Formula  Case  Method  Remark  Initial-state Ga 1s core-level binding energy shift relative to the Ga average in the defect-free film [eV]  Initial-state ΔBE(Ga 1s) vs. the same atom without the defect [eV]
underdense amorphous InGaZnO4 of density 5.53 g/cm³  Ga atom (bonded to 4 O; 3.32 Å from the defect) at an O vacancy (charge +2; the missing O was bonded to 1 In, 1 Ga and 1 Zn; nearest metals Ga at 2.0 Å, Zn at 2.1 Å, In at 2.3 Å, Ga at 2.6 Å and Ga at 3.3 Å)  r2SCAN  not checked against measurements; a learned potential made the glass; includes a lasting rearrangement of the glass; without the cell's charged background, about 0.2 eV higher per unit of positive charge; with the core hole its sign may differ  0.06  0.08